| Crystal | Symmetry | Case | Functional | Remark | Result |
|---|---|---|---|---|---|
| beta-Ge3N4 | P6_3/m, hexagonal | substitutional tantalum impurity at the germanium site (Ta_Ge), 1 in 12 | LDA | doubtful: it includes the strain energy of another functional's geometry | substitution energy -0.4 eV |
| CdSnGe2O6 | C2/c, monoclinic | - | HSE06 | - | calculated Eg 2.1 eV |
| Ti4NiGaN2 | P-6m2, hexagonal | - | LDA | - | DOS within ~0.2 eV of EF 0.730 states/eV per atom |
| B2NP(110) surface | Pmc2_1, orthorhombic | 5.0 Å film | WC | - | electron affinity χ 3.2 eV |